- tetragonal Cu$_2$SiTe$_4$ [I$\bar{4}$2m]: r2SCAN formation energy -0.07 eV per atom
- tetragonal HgWO$_4$ [I4$_1$/a]: r2SCAN0 calculated smallest direct gap 4.596 eV
- tetragonal La$_3$Ni$_2$S$_6$ [I4/mmm], +2.4% biaxial strain in the (001) plane: PET-OMat-S (machine-learned potential) volume 22.5 Å³ per atom
- hexagonal ZrNi$_2$Sn [P6$_3$/mmc]: r2SCAN density of states within about 0.2 eV of the Fermi level 0.655 states/eV per atom